Calculated properties

| Compound | Space group | Functional | Result |
|---|---|---|---|
| rhombohedral V$_2$B$_2$C | R-3m | DFT-r2SCAN | average volume per atom 8 A^3/atom |
| NaMnCrCl6 | R3 | DFT-r2SCAN | largest atomic magnetic moment 4.39 μB; μ$_{0M}$ 0.46 T; energy change from FM to the most stable non-FM ordering 10 meV per magnetic atom |
| orthorhombic manganese iron aluminum oxide (MnFeAlO$_4$) | Imma | r2SCAN+U | largest atomic magnetic moment 3.43 μB; μ$_{0M}$ 0.00 T; energy change from FM to the most stable non-FM ordering -47 meV per magnetic atom |
| Th3Ni3As4 | I-43d | r2SCAN+rVV10 | ρ$_{calc}$ 10.14 g/cc; E$_{hull}$ (compound itself excluded from the hull) -52 meV atom⁻¹; cohesive energy (E$_{coh}$) 5.79 eV atom⁻¹ |